Task: estimate the PET-OMat-S (machine-learned potential) result for Mn2ZnS3 (C2/c) (remark: not the ground state).
Answer: transverse speed of sound in a polycrystal 2.980 km/s and elastic Debye temperature 381.4 K

Task: estimate the DFT-PBEsol result for Ga4PSb3 (Pmm2).
Answer: energy of formation -0.2 eV per atom

Task: estimate the DFT-r2SCAN result for Al₅InN₆ (P2/m, No. 10).
Answer: hole mass (harmonic mean over directions) 0.861 m_e

Task: estimate the rVV10 result for ordered NbTe₀.₅Se₀.₅ (P3m1, No. 156).
Answer: density 7.446 g/cm³, mean distance to the nearest neighbour 2.762 Å, lattice constant a 3.443 Å, lattice constant c 25.57 Å and mean distance from the Nb site to its first shell of neighbours 2.772 Å